Simulation summary

Q: What does RPBE give for YbGeP2 (space group P3m1)?
A: The mean density of states in a window of roughly ±0.2 eV centred on E_F is 1.337 states/eV per atom and the mean magnitude of the group velocity on the Fermi surface is 1.241 10⁵ m/s.

Task: estimate the DFT-PBEsol result for γ-Nb5Si3 (under 8 GPa).
Answer: mean density of states in a window of roughly ±0.4 eV centred on E_F 0.680 states/eV per atom

Task: estimate the PET-MAD-S 1.6 (machine-learned potential) result for Ga2Al2GeO8 (space group C2/m) (+0.5% uniaxial strain along [010]).
Answer: E_strain 0.183 meV atom⁻¹ and uniaxial stress σ (positive in tension) 1.329 GPa

Q: What does DFT (LDA) give for K4SbVO6 (space group P3, no. 143)?
A: The electron band mass is 1.49 m₀.